DFT results

We ran MS1 on tetragonal Ga₅FeSc (P4/mmm, tetragonal) and found that its formation enthalpy is -0.39 eV per atom.
When gamma AlTi is calculated with r²SCAN, the near-Fermi-level density of states (DOS, window half-width ≈ 0.2 eV) is 1.071 states/eV per atom and the ⟨vF⟩ is 2.998 10⁵ m/s.
When orthorhombic AlIn₃As₂Sb₂ (Cmm2, orthorhombic) (ε_[010] = -0.5%, uniaxial) is calculated with BEEF-vdW, the cell volume per atom is 31.8 A^3/atom.
When orthorhombic SnTi₂ (Cmmm, orthorhombic) is calculated with PBEsol, the near-Fermi-level density of states (DOS, window half-width ≈ 0.2 eV) is 1.051 states/eV per atom.
When SrNiZnGa (R3m) is calculated with PBEsol, the elastic stiffness constant C13 is 21.07 GPa, the elastic stiffness constant C33 is 90.47 GPa, the elastic stiffness constant C44 is 11.73 GPa, the Poisson's ratio (Hill) is 0.314, the speed of sound (longitudinal, polycrystalline) is 4.066 km s⁻¹ and the polycrystalline shear wave velocity is 2.118 km s⁻¹.
We ran PBEsol on CsClF6 (R-3m) (-1% uniaxial strain along [11-20]) (remark: doubtful: two programs disagree under PBEsol) and found that its cell volume per atom is 18.3 A^3/atom.
When epsilon-InAu₃ (biaxial ε∥ = -1.5%, (001) plane) is calculated with r²SCAN, the lowest zone-center optical phonon frequency (negative if imaginary) is 33.39 cm⁻¹.
When rhombohedral Al₄BP₅ (R3m, rhombohedral) is calculated with PET-OMAD-S (machine-learned potential), the elastic stiffness constant C44 is 41.62 GPa, the Poisson's ratio (Hill) is 0.281, the empirical Vickers hardness estimate is 6.985 GPa, the speed of sound (longitudinal, polycrystalline) is 7.897 km s⁻¹, the polycrystalline shear wave velocity is 4.359 km s⁻¹ and the θD^el is 545.2 K.
We ran r²SCAN+rVV10 on monoclinic Sn₄SSe₂Te (P2/m, monoclinic) and found that its cell volume per atom is 27.3 A^3/atom.
When tetragonal CuCdPt₂ (P4/mmm, tetragonal) is calculated with MACE-MPA-0 (machine-learned potential), the lowest zone-center optical phonon frequency (negative if imaginary) is 75.49 cm⁻¹.
When tetragonal Ge₂C (I4̄m2, tetragonal) is calculated with MACE-MPA-0 (machine-learned potential), the cell volume per atom is 15.0 A^3/atom.
When rhombohedral Al₃CoTi₂ (R3̄m, rhombohedral) is calculated with SevenNet-l3i5 (machine-learned potential) (remark: without LO-TO splitting), the highest-frequency Γ mode without LO–TO splitting is 596 cm⁻¹.
We ran HSE06 on cubic PdTiBa₂O₆ (Fm3̄m, cubic) (lattice fixed to that of Ba₂ZrPdO₆) and found that its calculated direct band gap is 1.813 eV.
We ran PET-MAD-S 1.6 (machine-learned potential) on orthorhombic MgSrC₄ (Cmmm, orthorhombic) and found that its cell volume per atom is 16.9 A^3/atom.
We ran HSE06 on V2Pd8NiRu (C2/m) (+1.6% uniaxial strain along [010]) and found that its near-Fermi-level density of states (DOS, window half-width ≈ 0.4 eV) is 0.696 states/eV per atom, its strain-induced change in total energy is 1.656 meV per atom and its uniaxial stress (tension positive) is 2.221 GPa.
We ran r²SCANh on monoclinic Al₂Ga₃As₃P₂ (Cm, monoclinic) and found that its calculated direct band gap is 2.300 eV.